Computed values

substitutional Cl at the Ni site of the Σ5 (310)[001] symmetric tilt grain boundary in CsCl-type NiAl, lowest-energy site, one solute atom per 0.78 nm² by DFT-r2SCAN → shortest Cl–Ni interatomic distance involving the solute 2.16 angstrom, shortest Cl–Al interatomic distance involving the solute 2.35 angstrom, atomic volume of the Cl solute (Voronoi) 14.9 Å³